Simulation summary

crystal, space group, case, theory, remark, result
orthorhombic Ag2SnSe2Te, Cmc21, "(010) face, film 7.5 angstroms in thickness", HISS, -, computed minimum direct band gap 1.872 eV
rock-salt ZrN, Fm-3m, -, r2SCAN, -, electronic density of states near the Fermi level (within about 0.4 eV) 0.320 states/eV per atom
monoclinic AuAgTe4, P2/c, "neutral Ag_Au, 24 atoms per supercell, pure elements as reference", optB88-vdW, doubtful: it includes the strain energy of another functional's geometry, E_form 0.26 eV
MgSc2TaN4, P2/m, "Mo substituting for Ta, 1 in 4", PBEsol, -, ΔE_sub 1.97 eV
L12 TaCo3, Pm-3m, "Au_Co, 1 out of 24", r2SCAN, -, lattice parameter along the a axis 3.624 angstrom; avg. dopant–NN distance (12 neighbors) 2.625 angstrom; change in cell volume per atom 1.965 %
tetragonal Zr3Pd5, P4/mmm, -, PET-MAD-S 1.6 (machine-learned potential), -, average volume per atom 17.6 Å3/atom
rhombohedral La2GeI2, R-3m, "atomically thin sheet, 3-layer slab", r2SCAN+D3(BJ), -, CBM effective mass 0.31 m_e
trigonal WMoCr, P3m1, "(11-20) face, film 4.3 angstroms in thickness", HSE06, -, electron work function 4.64 eV
hexagonal Y3PtIn3Sn2, P-62m, "(10-10) face, film 19.5 angstroms in thickness", r2SCAN+D3(BJ)-ATM, -, computed electronic band gap 0.00 eV
tetragonal Li2BaGeO4, I-42m, -, PBEsol, without LO-TO splitting, ω_max(Γ) 696 cm^-1
KAgF6, R-3m, -, mBEEF, doubtful, CBM effective mass 3.29 m_e
triclinic NbO2, P-1, "(010) face, film 8.6 angstroms in thickness", optB88-vdW, -, electronic density of states near the Fermi level (within about 0.2 eV) 0.213 states/eV per atom
Ag2Al, C2/m, "(100) surface, 9.9 Å film", PBEsol, -, electronic density of states near the Fermi level (within about 0.2 eV) 0.359 states/eV per atom
monoclinic InSb3S6, P21/m, "atomically thin sheet, 1L", rVV10, -, E_vac − E_CBM 4.70 eV
orthorhombic Li2MgBr4, Cmmm, "I_Br (5-fold site), 3.12% I doping", HSE06, -, lattice parameter along the a axis 7.881 angstrom; b lattice parameter 11.06 angstrom; c-axis length 3.877 angstrom; avg. dopant–NN distance (5 neighbors) 2.877 angstrom; change in cell volume per atom 1.122 %
MgY2ZrO6, P21/c, "neutral O vacancy (site 2 of 3), 40-atom cell, from the pure elements", r2SCAN+rVV10, -, E_form 7.11 eV
trigonal HfTa3C2As2, P3m1, "neutral V_C (next to 6 Ta), periodic cell with 32 atoms", r2SCAN, -, mean outward NN displacement Δr around the defect -0.012 angstrom; largest atomic shift in the host crystal 0.053 angstrom
monoclinic ordered In0.5Ga0.5AlO3, C2/c, "(001) face, film 5.2 angstroms in thickness", HSE06, -, computed minimum direct band gap 3.078 eV
trigonal YInSn, P3m1, "(11-20) face, film 11.4 angstroms in thickness", HSE06, -, computed electronic band gap 0.00 eV
Co2HfSi2, I4/mmm, "Ir substituting for Hf, 1 in 5", LDA (VWN), -, electronic density of states near the Fermi level (within about 0.4 eV) 0.582 states/eV per atom
monoclinic RuPtO4, P21/c, "(010) face, film 6.7 angstroms in thickness", r2SCAN, -, surface energy per unit area 1.83 J m-2
hexagonal SrGaSi, P-6m2, "Zn_Ga, 1 out of 8", r2SCAN, -, ΔE_sub -0.09 eV
monoclinic FrK2Ag2AuBi2, C2/m, -, PBEsol, -, average volume per atom 32.6 Å3/atom
monoclinic Ti3Rh2Pt2, C2/m, -, PBEsol, -, bulk modulus K 217 GPa
cubic MgScCuZn, F-43m, "(110) face, film 9.0 angstroms in thickness", PBEsol, -, computed electronic band gap 0.00 eV
Ti3VC2, P63/mmc, "W substituting for V, 1 in 8", r2SCAN, doubtful, lattice parameter along the a axis 3.027 angstrom; c-axis length 19.08 angstrom; avg. dopant–NN distance (12 neighbors) 2.977 angstrom; change in cell volume per atom 2.274 %
SrAg2AlSe4, I222, "(001) surface, 11.7 Å film", PET-OMAD-S (machine-learned potential), -, surface energy per unit area 0.34 J m-2
monoclinic ordered Cd0.75Zn0.25Se0.75Te0.25, Cm, "(010) face, film 8.6 angstroms in thickness", PBEsol, -, IP 5.66 eV
tetragonal Nb2Pd9Bi, P4/mmm, "Ta_Nb, 1 out of 4", r2SCAN+SOC, -, ΔE_sub -0.20 eV
tetragonal La3Y12Sc, P4/mmm, -, vdW-DF-C09, -, electronic density of states near the Fermi level (within about 0.4 eV) 1.529 states/eV per atom
Hf3Zr5N8, P-1, "O substituting for N (site 2 of 4), 1 in 16", r2SCAN, -, electronic density of states near the Fermi level (within about 0.4 eV) 0.302 states/eV per atom
tetragonal ordered Pt2Ge0.5Si0.5, P4/mmm, "In_Ge, 1 out of 4", r2SCAN, -, lattice parameter along the a axis 3.954 angstrom; c-axis length 6.296 angstrom; avg. dopant–NN distance (8 neighbors) 2.682 angstrom; change in cell volume per atom 2.300 %